Calculated properties

Formula; Case; Method; Remark; Result
unsupported (101) nanosheet comprising 6 cationic layers of orthorhombic Pca21-Hf0.5Zr0.5O2; polar axis c, Hf and Zr in alternate planes, with 1 × (OH⁻ added on the positive face and H⁺ added on the negative face) per 37 Å² cell; r²SCAN+rVV10; "not checked against measurements; sensitive to the arrangement of H"; "vacuum level at the polarization's positive face minus that at its negative face 0.03 eV; change in ionisation energy from the bare film (from the bulk band edge, mean of both faces) -0.73 eV"
unsupported (101) nanosheet comprising 8 cationic layers of orthorhombic Pca21-ZrO2; polar axis c, with 4 H2O taken up on each face and 1 × (H⁺ taken off on the positive face and H⁺ added on the negative face) per 37 Å² cell; PBEsol on r²SCAN+rVV10 geometries; "not checked against measurements; some molecules are loosely bound and turn easily; sensitive to the arrangement of H"; vacuum level at the polarization's positive face minus that at its negative face 1.23 eV
unsupported (111) nanosheet comprising 5 cationic layers of orthorhombic Pca21-HfO2; polar axis c, with 1 × (Cl⁻ added on the positive face and H⁺ added on the negative face) per 45 Å² cell; PBEsol on r²SCAN+rVV10 geometries; "not checked against measurements; sensitive to the arrangement of H"; vacuum level at the polarization's positive face minus that at its negative face 1.34 eV